Computed values

Compound & Method & Remark & Result \\
\hline
I4/mcm CoSn2(100) on P-4m2 Ga2AsP(100) [zincblende (110)] & r2SCAN+rVV10 & this method failed a lab check: work of separation & work of separation 0.81 J/m² \\
film of Ni2B (101) [I4/mcm] on CuTe (001) [Pmmn] & r2SCAN+rVV10 & - & work of separation 1.31 J/m²; shortest distance across 2.46 Å; contact potential 0.29 eV \\